Computed values

crystal  symmetry  functional  remark  ΔH_mix relative to RbF2 (I4/mmm) and KF2 (I4/mmm) [meV per atom]
ordered K0.5Rb0.5F2  Cmmm, orthorhombic  PBEsol+D3  doubtful: it includes the strain energy of another functional's geometry  7.294